| Crystal | Symmetry | Method | Magnetic moment [μB per atom] | lab value |
|---|---|---|---|---|
| La2RuGaO6 | P4/mmm | r2SCAN | 0.10 | - |
| α-Fe | - | PBEsol | 2.10 | saturation moment per atom = 2.219 μB (bcc) |